DFT results

Cd4Hg2Se3Te3 (Pm, No. 6), neutral mercury vacancy (V_Hg) (site 2 of 2), 24-atom cell by HSE06 => computed maximum gap around the Fermi energy 0.853 eV, computed E_gap (HOMO-LUMO) 0.000 eV
NaLiMnBr2Cl2 (Pm, No. 6) by MACE-MPA-0 (machine-learned potential) => Hill shear modulus 9.43 GPa, Hill Young's modulus EH 24.21 GPa, maximum phonon frequency at Γ (simulation cell) 304.6 cm⁻¹, ΔE_mix vs. Pmm2 Li2MnBr2Cl2 and Pmm2 Na2MnBr2Cl2 -0.671 meV atom⁻¹, ν_VRH 0.283, longitudinal sound speed in the polycrystalline material 3.237 km s⁻¹
Ti2SnO6 (P-31m, No. 162), indium-on-titanium substitution (In_Ti), 1 in 6 by LDA+U (remark: doubtful: the k-mesh, or the interpolation on it, may be too coarse) => net spin magnetic moment per cell 0.929 μ_B, largest on-site spin moment 0.062 μ_B
CuCdGaS3 (Cm, No. 8) by PBEsol => computed min. direct gap 0.234 eV
SrCoSi (P4/nmm, No. 129), (100) surface plane, 5.8 Å film by r2SCAN => ⟨dNN⟩ 2.486 angstrom, distance between the top and bottom atomic planes of the slab 4.807 angstrom, smallest interatomic separation 2.200 angstrom
In2Ga4AlSb7 (Imm2, No. 44), neutral antimony vacancy (V_Sb) (next to 1 Al and 3 Ga), 28-atom cell by r2SCAN => average nearest-neighbor outward relaxation at the defect site -0.359 angstrom, largest displacement of a host atom 0.926 angstrom
Cs3RbK2Bi2 (P3m1), neutral Bi vacancy (next to 5 Cs, 3 K and 3 Rb), 32-atom cell by r2SCAN => average nearest-neighbor outward relaxation at the defect site 0.164 angstrom, largest displacement of a host atom 0.352 angstrom
Cd2Zn3SSe4 (C2), Mg substituting for Zn (next to 1 S and 3 Se), 1 in 9 by HSE06 => substitution energy -1.10 eV
CdZn2S3 (Imm2, No. 44), (100) surface plane, 5.8 Å film by r2SCAN => specific surface energy 0.54 J/m²
LiMnSb (P4/nmm, No. 129), neutral antimony-on-manganese antisite (Sb_Mn), 24-atom cell by PBEsol+DMFT => largest paramagnetic-state d-shell local moment at long times 4.726 μ_B, largest instantaneous d-shell magnetic moment 4.756 μ_B
LaVO4 (I41/a), (001) surface, 8.9 Å film by r2SCAN => conduction band minimum below the vacuum level 3.75 eV
Cu2HgSiS4 (Pmn21) by HSEsol => computed maximum gap around the Fermi energy 1.729 eV, computed E_gap (HOMO-LUMO) 1.729 eV
K2AcBiSe4 (P2/m, No. 10), lanthanum-on-actinium substitution (La_Ac), 1 in 4 by r2SCAN => unit cell dimension a 7.633 angstrom, b lattice parameter 4.422 angstrom, lattice parameter c 8.087 angstrom, avg. dopant–NN distance (6 neighbors) 3.030 angstrom, atomic volume change ΔΩ/Ω0 -0.852 %
Ba2LaRuO6 (P-1, No. 2), neutral lanthanum-on-barium antisite (La_Ba), 30-atom cell, from the pure elements by MACE-MPA-0 (machine-learned potential) (remark: not the ground state) => ΔEf -1.53 eV
PbCd2Hg2Se5 (P1, No. 1), neutral cadmium vacancy (V_Cd) (site 2 of 2), 30-atom cell by PBEsol => average nearest-neighbor outward relaxation at the defect site -0.130 angstrom, largest displacement of a host atom 0.258 angstrom
Sc3Ir2In3 (P-62m, No. 189), neutral scandium vacancy (V_Sc), 24-atom cell by PBEsol => DOS within ~0.4 eV of EF 0.670 states/eV per atom